Calculated properties

formula; case; functional; remark; barrier along the proposed path, relative to the adsorbed reactant [eV]
reaction AlH2(Cp)* → AlH2* + (Cp)* on Al-terminated Ni2Al3(10-11); -; r²SCAN+rVV10//rev-vdW-DF2; "the same calculation in rev-vdW-DF2 missed its lab check; an adsorbate's ring lies on the surface, and has nearly left its metal; an earlier saddle may be higher; no saddle was found on the path"; 0.36
reaction Ni(CO)* → Ni* + CO* on Ni-terminated δ-Ni2Si(100) (axes b < a < c) precovered with 5.7 CO per nm²; surface cell area 1.05 nm²; rev-vdW-DF2; "this method missed its lab check on clean surfaces' barriers; the surface itself rearranges; no saddle, and the path may rise further"; 0.86